Simulation summary

r²SCAN predicts that the calcium lanthanum platinum arsenide CaLa2Pt3As3 [R-3c, rhombohedral] has a magnetic moment per atom of 0.00 μB/atom.
r2SCAN+rVV10 gives the lead mercury aluminum telluride PbHg6Al8Te20 [I-4, tetragonal] a magnetic moment per atom of 0.00 μB/atom.
r²SCAN predicts that the lithium silver aluminum sulfide LiAgAl2S4 [I-4, tetragonal] has a magnetic moment per atom of 0.00 μB/atom.
HSE gives S2Si [I-42d, tetragonal] a magnetic moment per atom of 0.00 μB/atom.